Computed values

Formula & Space group & Functional & Heat of formation [eV atom⁻¹] & observed \\
\hline
orthorhombic GdScO₃ & - & r²SCAN & -3.8 & - \\
Ga₄GeSb₂Te & I-42m, no. 121 & HSE06 & -0.2 & - \\
YCu₂O₄ & C2/c, no. 15 & r2SCAN+U & -1.9 & - \\
1T'-TaTe2 & C2/m & vdW-DF3-opt2 & -0.4 & - \\
CsKTe & P4/nmm, no. 129 & HSE06+D3 & -1.2 & - \\
ScTi₃As₂ & I4mm, no. 107 & r²SCAN & -1.0 & - \\
Y6Ir2O & P21/c & r²SCAN & -1.2 & - \\
NaInTe₂ & I4/mcm, no. 140 & r2SCAN+rVV10 & -0.7 & - \\
Cd₄ZnS₅ & R3m, no. 160 & r2SCAN+rVV10 & -0.8 & - \\
Al₄V₂O₉ & P-3c1, no. 165 & r2SCAN+rVV10 & -3.1 & - \\
TbSBr & P2₁/c, no. 14 & r2SCAN+rVV10 & -2.3 & - \\
LaBiO₂I₂ & Pmma, no. 51 & r2SCAN+D4 & -2.1 & - \\
tetragonal AgInSe₂ & - & r²SCAN & -0.5 & formation enthalpy -241.8 kJ/mol \\
Sc₂ZnSi₃ & Fmmm, no. 69 & r²SCAN & -0.5 & - \\
Mg₂CdSe₃ & Cc, no. 9 & r²SCAN & -1.2 & - \\
Th₃Au & Cmcm, no. 63 & r2SCAN+rVV10 & -0.3 & - \\
PrTl₂ & Cmmm, no. 65 & r²SCAN & -0.4 & - \\
Mn₃Co₄Ge & R-3m, no. 166 & r²SCAN & -0.2 & - \\
SrBi₂Te₄ & R-3m, no. 166 & r²SCAN & -0.7 & - \\
CrGeO₄ & I4₁md, no. 109 & r²SCAN & -2.0 & - \\
CuGaGeTe₄ & I-4, no. 82 & r2SCAN+rVV10 & -0.2 & - \\
CaMgSiO₄ olivine & - & r²SCAN & -3.2 & formation enthalpy -2262.7 kJ/mol (monticellite, 298.15 K) \\
Sc₃Hf₂N₄ & C2/m, no. 12 & r²SCAN & -1.9 & - \\
Y₃Mg₂Cu₃ & P6₃/mcm, no. 193 & r²SCAN & -0.2 & - \\
YO & R-3m & r²SCAN & -3.1 & - \\
BaPdS₂ & Cmcm, no. 63 & r2SCAN+rVV10 & -1.4 & - \\
Ca₄Al₆O₁₃ & I-43m, no. 217 & r²SCAN & -3.3 & - \\
Sc₃Se & Pnma, no. 62 & r²SCAN & -0.9 & - \\
BaSiP₂ & C2/c, no. 15 & r²SCAN & -0.9 & - \\
In₂AlN₃ & P6₃mc, no. 186 & r²SCAN & -0.5 & - \\
La₃GaTe₆ & Cmc2₁, no. 36 & r2SCAN+rVV10 & -1.5 & - \\
PdCrO₂ delafossite & - & r²SCAN & -1.7 & - \\